Calculated properties

PbZnO2 (P4mm), at 3 GPa / PBEsol / lattice constant a: 3.965 Å / lattice constant c: 3.761 Å / density: 8.554 g/cm³ / mean distance to the nearest neighbour: 2.096 Å / mean distance from the Zn site to its 4 nearest neighbours: 2.005 Å
MnRbCs2F5 (P4/mbm) / PBE+U / lattice constant a: 7.847 Å / lattice constant c: 7.027 Å